## rhombohedral BiAl2In3Sb4 (R3m)
r2SCAN+rVV10 results
B0: 48 GPa

## hcp hafnium
r2SCAN results
formation enthalpy: 0.00 eV/atom

## tetragonal Cd2Mg4Ba3As6 (I4/mmm), carriers: both
HSE06 results
min[E_VB1(k) − E_VB2(k)] for the top two valence bands near the VBM (HSE06): 0.13 eV
HSE06-calculated contrast of electron vs. hole directions: 57.2
HSE06 mean effective mass m* of the heavier charge carrier: 0.55 m_0

## rhombohedral MgSnB2O6 (10-14) surface (R-3)
r2SCAN results
surface energy: 1.06 J m-2